compound, symmetry, functional, average volume per atom [Å^3/atom]
LaNiAs, I41md, OFR2, 20
Al2 Cu3 La1, #191, GAM, 17